Computed values

When a pair made of O-site F and Hf-site Ti in HfZrO4 in Pc (polar orthorhombic phase, Hf and Zr in alternate (001) planes, charge 0, spin 1/2, on the O site with 2 Hf and 1 Zr at a mean 2.11 Å, about C1 symmetry, nucleus: F with 1 Ti at 2.15 Å, 1 Hf at 2.27 Å and 1 Zr at 2.29 Å, part of the defect, 2.15 Å from the atom with the most spin) is calculated with PBEsol on HSE06 geometries (remark: in a test radical the isotropic part was over 25% off the all-electron value), the a_iso(¹⁹F) is -7.11 MHz and the ¹⁹F dipolar hyperfine coupling T (A∥ = A_iso + 2T) is 11.3 MHz.
When a pair made of Ga-site Ca and N-site F in alpha-GaN (charge 0, spin 1/2, about C1 symmetry, nucleus: F with 2 Ga at 1.96 to 1.98 Å and 1 Ca at 2.18 Å, part of the defect, 2.65 Å from the atom with the most spin) is calculated with DD-PBE0 on HSE06 geometries (remark: this charge is never the stable one), the a_iso(¹⁹F) is 829 MHz, the ¹⁹F dipolar hyperfine coupling T (A∥ = A_iso + 2T) is 79.5 MHz and the Voronoi spin population of the atom is 0.108 electrons.
When a pair made of O-site F and a vacant O site in A-type La2O3 (charge -1, spin 1, on the O site with 6 La at a mean 2.73 Å and the O site with 4 La at a mean 2.39 Å, about Cs symmetry, nucleus: F with 6 La at 2.67 to 2.95 Å and 3 O at 2.96 to 3.06 Å, part of the defect, 4.91 Å from the atom with the most spin) is calculated with HSE06 (remark: in a test radical the isotropic part was over 25% off the all-electron value), the a_iso(¹⁹F) is 37.0 MHz and the ¹⁹F dipolar hyperfine coupling T (A∥ = A_iso + 2T) is 5.87 MHz.
When a pair made of O-site F and Hf-site La in m-HfO2 (charge -1, spin 1/2, on the O site with 3 Hf at a mean 2.08 Å, about C1 symmetry, nucleus: F with 2 Hf at 2.12 to 2.20 Å, 1 La at 2.34 Å and 1 O at 2.42 Å, part of the defect, 2.12 Å from the atom with the most spin) is calculated with HSE06 (remark: this charge is never the stable one; in a test radical the isotropic part was over 25% off the all-electron value), the a_iso(¹⁹F) is 13.2 MHz and the ¹⁹F dipolar hyperfine coupling T (A∥ = A_iso + 2T) is 6.22 MHz.